When an In atom (with a share of the trapped electrons; neighbours O at 2.10, 2.14, 2.33 and 2.48 Å; nearest metal Zn at 2.66 Å; 2.98 Å from the defect) at interstitial H (charge -1; as a hydroxyl; nearest metals Zn at 2.5 Å, In at 2.6 Å, Zn at 2.6 Å, In at 3.0 Å and Zn at 3.0 Å) in low-density amorphous InGaZnO₄ (4.75 g/cm³) is calculated with r²SCAN (remark: not checked against measurements; a learned potential made the glass; it may ionize in a larger cell; metals trap two of the electrons, and in HSE06 such forms are almost never as stable as charge +1; without the cell's charged background, about 0.2 eV higher per unit of positive charge; with the core hole its sign may differ), the In 1s binding energy shift without final-state effects, relative to the In average in the defect-free film is -0.21 eV and the change in the atom's initial-state In 1s binding energy on introducing the defect is -0.47 eV.